Simulation summary

Ti2GaC in R3m, rhombohedral by DFT (PBEsol) → Debye temperature from elastic constants 622.4 K
Ga5AlN3As3 in Cm, monoclinic by PET-MAD-S 1.6 (machine-learned potential) → Debye temperature from elastic constants 424.0 K